Calculated properties

1. Br5ClKNa2Y (P1, No. 1): SCAN (remark: doubtful) m_h* (harmonic average over directions) 6.429 mₑ
2. Pb5S3Te2 (R-3m): SOGGA (remark: doubtful: it includes the strain energy of another functional's geometry) E_form -0.42 eV per atom
3. Pt3Sn2 (Pnma, No. 62), (110) face, 8.9 Å thick film: HISS workfunction 4.79 eV
4. CuO6RuSr2 (R3, No. 146): WC DOS near E_F (about ±0.4 eV) 0.519 states/eV per atom, spin polarisation near the Fermi level 47.93 %, largest atomic spin magnetic moment 0.818 μ_B